Simulation summary

tetragonal Cl4 I2 K2 Mn1 [No. 139] was studied in r²SCAN (remark: doubtful: the cell and its end members may not have kept one structure), where its ΔE_mix vs. Fm-3m K2MnCl6 and Fm-3m K2MnI6 equals 17.88 meV atom⁻¹.